compound & symmetry & theory & remark & calculated band gap E_g [eV] \\
\hline
BaTm2ZnO5 & Pnma & HSEsol & 4f levels left out & 4.70 \\